Computed values

Formula; System; Method; Remark; Result
SiH3SiHSiH3 adsorbate on Ni/Si-terminated NiSi(111) with a preadsorbed iPr-amd density of 1.3 nm⁻²; 1.54 nm² cell, iPr-amd: N,N'-diisopropylacetamidinate; RPBE//rev-vdW-DF2; "the same calculation in rev-vdW-DF2 missed its lab check on clean surfaces; an adsorbed state may be short-lived"; formation energy with SiH4(g) and H2(g) as reference states 0.83 eV
Al(C2H5)Cp adsorbed on Al/Ru-terminated RuAl(110); -; optB88-vdW//rev-vdW-DF2; "the same calculation in rev-vdW-DF2 missed its lab check; an adsorbate's ring lies on the surface, and has nearly left its metal; some starts fell apart, so it may be short-lived"; formation energy relative to Al(s), CH4(g) and H2(g) 4.35 eV
Al(CH3)2Cp adsorbed on Al/Cu-terminated θ-CuAl2(101); -; optB88-vdW//rev-vdW-DF2; the same calculation in rev-vdW-DF2 missed its lab check; "formation energy (against Al(CH3)2Cp(g)) -1.30 eV; formation energy relative to Al(s), CH4(g) and H2(g) 5.54 eV"
atomic N adsorbed on Ir(111) precovered with 1.9 (Cp) per nm²; 1.61 nm² cell; optB88-vdW//rev-vdW-DF2; "the same calculation in rev-vdW-DF2 missed its lab check on clean surfaces; the layer has a lower arrangement that the search missed"; formation energy with NH3(g) and H2(g) as reference states 0.57 eV
adsorbed CC(O)CHC(O)O on Rh(100); -; optB88-vdW//rev-vdW-DF2; the same calculation in rev-vdW-DF2 missed its lab check; E_form (ref. CH4(g), H2O(g), H2(g)) 5.07 eV
Hf(MeCp)2N adsorbed on Hf/N-terminated HfN(100); -; rev-vdW-DF2; "this method missed its lab check; an adsorbate's ring lies on the surface, and has nearly left its metal"; ΔEf [Hf(s), CH4(g), NH3(g), H2(g) reference] 8.78 eV
V_O near the interfaces of an Al2O3/SiO2 bilayer on Si(001); 1.4 Å into the amorphous SiO2 from interface 4, the lower (001) face of Si against SiO2, at a site bonded to 2 Si, Fermi level at the VBM of Si, against O2 molecules; r²SCAN; "one site in one model; not checked against measurements"; "defect formation energy in charge state +1 6.75 eV; defect formation energy in charge state 0 5.98 eV; defect formation energy in charge state -1 7.13 eV"
Zr(CH3O)(MeCp)(CH3) adsorbed on Al-terminated D023-ZrAl3(110); -; RPBE//rev-vdW-DF2; the same calculation in rev-vdW-DF2 missed its lab check; ΔEf [Zr(s), CH4(g), H2O(g), H2(g) reference] 6.41 eV
Zn_i point defect near the interface of a-Al2O3 on a-InGaZn4O7; 1.9 Å into the amorphous InGaZn4O7 from interface 1, bonded to 4 O at charge +2, Fermi level at the VBM of amorphous InGaZn4O7, against hcp Zn; HSE06; "one site in one model; includes a wider rearrangement of the stack; the defect moves or rebonds away from this site; a hybrid's energy for a metal is a doubtful reference; not checked against measurements"; defect formation energy in charge state +2 -4.53 eV
oxygen vacancy (V_O) in the vicinity of the Al2O3/Si(001) interface; 5.3 Å into the amorphous Al2O3 from interface 2, the lower (001) face of Si against Al2O3, at a site bonded to 3 Al, Fermi level at the VBM of Si, against O2 molecules; r²SCAN; "one site in one model; not checked against measurements"; "defect formation energy in charge state +1 6.63 eV; defect formation energy in charge state 0 6.72 eV"
Hf(MeCp)2(CH3) adsorbed on Si-terminated HfSi(210) (axes b < c < a); -; r2SCAN+rVV10//rev-vdW-DF2; the same calculation in rev-vdW-DF2 missed its lab check; formation energy relative to Hf(s), CH4(g) and H2(g) 10.99 eV
SiCH3 adsorbed on Ni-terminated δ-Ni2Si(100) (axes b < a < c) precovered with 13.4 Si per nm²; 1.05 nm² cell; optB88-vdW//rev-vdW-DF2; the same calculation in rev-vdW-DF2 missed its lab check on clean surfaces; "E_form (ref. CH4(g), SiH4(g), H2(g)) -0.23 eV; ΔΔE_ads vs. clean surface (positive = weaker binding) 0.40 eV"
CH3C on the Al-terminated (10-11) surface of Ni2Al3; -; rev-vdW-DF2; this method missed its lab check; formation energy with CH4(g) and H2(g) as reference states 0.95 eV
CHCHC on the mixed silicon/titanium-terminated Ti5Si3 (0001) surface; -; optB88-vdW//rev-vdW-DF2; "the same calculation in rev-vdW-DF2 missed its lab check; the program warned about an electronic state"; formation energy with CH4(g) and H2(g) as reference states 2.07 eV
interstitial Cl in amorphous In-Ga-Zn oxide (In:Ga:Zn = 1:4:1); mean over sites, Fermi level at the conduction band minimum, against ½Cl2; HSE06 (relaxed in HSE06); "a learned potential made the glass; not checked against measurements"; formation energy in charge state -1 -0.95 eV
AlH(CH3) on Al/Sc-terminated Al3Sc(111) with preadsorbed acac (2.5 nm⁻²); 2.03 nm² cell, acac: acetylacetonate; RPBE//rev-vdW-DF2; the same calculation in rev-vdW-DF2 missed its lab check on clean surfaces; E_f relative to Al(s) and CH4(g) 0.04 eV
SiF3 adsorbed on Ru/Si-terminated CsCl-type RuSi(110) precovered with 3.1 Cl per nm²; 0.97 nm² cell; optB88-vdW//rev-vdW-DF2; the same calculation in rev-vdW-DF2 missed its lab check on clean surfaces; "E_form (ref. HF(g), SiH4(g), H2(g)) -5.08 eV; ΔΔE_ads vs. clean surface (positive = weaker binding) -0.07 eV"
H_i point defect near the interface of a-Al2O3 on a-SiO2; 4.3 Å inside a-SiO2 from interface 2, coordinated by 1 O (q = +1) or 1 Si (q = -1), EF = EV of a-Al2O3, H2 molecule reference; r²SCAN; "one site in one model; its rebonding leaves an atom further out short of a bond; the H stays a proton, with its electrons on the stack's own atoms; not checked against measurements"; defect formation energy in charge state 0 2.01 eV
adsorbed H atom on the Si-terminated Mo3Si(110) surface precovered with 7.4 CH3/nm²; surface cell area 1.35 nm²; rev-vdW-DF2; "this method missed its lab check on clean surfaces; the layer rearranges into a lower form than its reference"; "formation energy with H2(g) as the reference state -0.25 eV; ΔΔE_ads vs. clean surface (positive = weaker binding) -0.16 eV"
CH2CH2OH(ads) on Mo(110) with an initial EtCp coverage of 2.3 per nm²; surface cell area 1.75 nm²; r2SCAN+rVV10//rev-vdW-DF2; the same calculation in rev-vdW-DF2 missed its lab check on clean surfaces; E_form (ref. CH4(g), H2O(g), H2(g)) 1.71 eV
SiH2I adsorbed on Si-terminated tetragonal WSi2(112) precovered with 14.5 F per nm²; 1.24 nm² cell; r2SCAN+rVV10//rev-vdW-DF2; "the same calculation in rev-vdW-DF2 missed its lab check on clean surfaces; the surface itself rearranges; the layer rearranges into a lower form than its reference; the layer has a lower arrangement that the search missed; may include a further rebuilding of the surface"; E_form (ref. SiH4(g), HI(g), H2(g)) -0.58 eV
H interstitial near the interface between Al2O3 and As-terminated GaAs(001); 3.5 Å into the amorphous Al2O3 from interface 2, the lower As-terminated (001) face of GaAs against Al2O3, bonded to 1 O at charge +1, bonded to 1 Al at charge -1, Fermi level at the VBM of GaAs, against H2 molecules; HISS; "one site in one model; its depth differs with its charge; not checked against measurements"; defect formation energy in charge state -1 1.32 eV
O interstitial near the a-Al2O3/β-Ga2O3(-201) interface; 0.7 Å into the β-Ga2O3 from interface 1, bonded to 3 Ga at charge +1, bonded to 3 Ga at charge -2, Fermi level at the VBM of β-Ga2O3, against O2 molecules; r²SCAN; "one site in one model; its depth differs with its charge; not checked against measurements"; defect formation energy in charge state -1 4.53 eV
oxygen vacancy near the a-SiO2/β-Ga2O3(-201) interface; 5.8 Å into the amorphous SiO2 from interface 2, at a site bonded to 2 Si, Fermi level at the VBM of β-Ga2O3, against O2 molecules; r²SCAN; "one site in one model; not checked against measurements"; defect formation energy in charge state 0 6.04 eV